DFT results

Compound, Theory, Remark, Nitrogen interstitial migration energy in the [001] direction [eV], Nitrogen interstitial migration energy in the [1-50] direction [eV]
N diffusion along the Σ13 symmetric tilt grain boundary of bcc Mo with boundary plane (510) and tilt axis [001], PBEsol, the same calculation in r2SCAN missed its lab check, 0.79, 2.41